At the r2SCAN meta-GGA level, Ag substituting for Al at the unstable stacking fault for 1/6[11-2] slip on (111) in cubic Al in Fm-3m shows a dNN(Ag), site closest to fault plane of 2.803 angstrom, a shortest bond length of Ag in the bulk-like region away from the fault of 2.836 angstrom and a relaxation volume far from the fault of 1.8 Å3.